DFT results

Compound	Case	Method	Quadrupole coupling eQVzz/h of ¹¹⁵In [MHz]	Net spin on the atom (in its Voronoi cell) [electrons]
bixbyite In2O3	N–Sn defect pair (NO–SnIn), charge +1, spin 1/2, on the In site with 6 O at a mean 2.18 Å, about C1 symmetry, nucleus: In with 5 O at 2.16 to 2.23 Å and 1 N at 2.17 Å, 2.17 Å from the atom with the most spin	r²SCAN on HSE06 geometries	-144	-0.007